| formula | system | functional | remark | result |
|---|---|---|---|---|
| benzotriazole adsorbed on amorphous SiO2 with 4.1 Si-CH3 per nm² | non-dissociative adsorption, θ = 0.69 nm⁻² | r2SCAN+rVV10 | one small patch, and a learned potential made the glass | slab deformation energy 0.08 eV; adsorbate preparation energy 0.01 eV; interaction energy of the deformed adsorbate and surface -0.97 eV; ΔEc,nl on adsorption (nonlocal dispersion term) -0.58 eV |
| HCl adsorbed on chlorinated rutile TiO2(110), with 2.6 terminal Cl and 2.6 bridging Cl per nm² | coverage 0.87 per nm², intact | r2SCAN+rVV10 | - | slab deformation energy 0.31 eV; adsorbate preparation energy 0.14 eV; interaction energy of the deformed adsorbate and surface -1.13 eV; ΔEc,nl on adsorption (nonlocal dispersion term) -0.22 eV; ZPE change on adsorption 0.04 eV; highest harmonic vibrational frequency of the adsorbate 1759 cm^-1 |
| GeCl4 adsorbed on Si(100)-(2×1), with one OH and one H on each dimer, and every OH on the same side of the row | coverage 0.85 per nm², intact | r2SCAN+rVV10 | the clean slab may have lower forms; at best metastable, as a reacted form is lower in r2SCAN+rVV10 | slab deformation energy 0.01 eV; adsorbate preparation energy 0.01 eV; interaction energy of the deformed adsorbate and surface -0.41 eV; ΔEc,nl on adsorption (nonlocal dispersion term) -0.25 eV; ZPE change on adsorption 0.01 eV; highest harmonic vibrational frequency of the adsorbate 455 cm^-1 |
| Si(nPr)Cl3 adsorbed on amorphous Al2O3 with 7.2 OH per nm² | coverage 0.90 per nm², intact | r2SCAN+rVV10 | one small patch, and a learned potential made the glass; the surface is metastable, as it has a lower form; at best metastable, as a reacted form is lower in r2SCAN+rVV10; a bond of the surface opens | slab deformation energy 0.92 eV; adsorbate preparation energy 2.67 eV; interaction energy of the deformed adsorbate and surface -4.54 eV; ΔEc,nl on adsorption (nonlocal dispersion term) -0.50 eV |
| HfCp(NMe2)3 adsorbed on fluorinated monoclinic HfO2(001), with 7.6 bridging F per nm² | non-dissociative adsorption, θ = 0.95 nm⁻² | r2SCAN+rVV10 | one of several forms of this termination; the surface is metastable, as it has a lower form | slab deformation energy 1.55 eV; adsorbate preparation energy 3.67 eV; interaction energy of the deformed adsorbate and surface -7.51 eV; ΔEc,nl on adsorption (nonlocal dispersion term) -1.22 eV |
| adsorbed WF6 on clean TiN(100) | non-dissociative adsorption, θ = 0.86 nm⁻² | r2SCAN+rVV10 | - | slab deformation energy 0.98 eV; adsorbate preparation energy 4.91 eV; interaction energy of the deformed adsorbate and surface -9.55 eV; ΔEc,nl on adsorption (nonlocal dispersion term) -0.54 eV |